Si2H6 adsorbed on Si-terminated tetragonal WSi2(112) precovered with 9.6 Si per nm², 1.24 nm² cell; rev-vdW-DF2 (remark: the surface itself rearranges); longest Si-H bond length within the adsorbate 1.50 Å; Si-Si bond length within the adsorbate 2.35 Å
SiH4 on Si-precovered (13.7 nm⁻²), Si-terminated NbSi2(10-12), simulation cell of 1.53 nm² in the surface plane; rev-vdW-DF2 (remark: the layer has a lower arrangement that the search missed); longest Si-H bond length within the adsorbate 1.50 Å